Calculated properties

When Mo0.75W0.25Se2 on PtSeS is calculated with r2SCAN+rVV10, the interfacial binding energy (E_b) is 16.22 meV/Å², the separation between the two sheets is 3.399 Å and the interlayer dipole step is -0.142 eV.

When BiBrTe on TiNBr is calculated with r2SCAN+rVV10, the interfacial binding energy (E_b) is 10.59 meV/Å², the separation between the two sheets is 3.628 Å and the interlayer dipole step is 0.013 eV.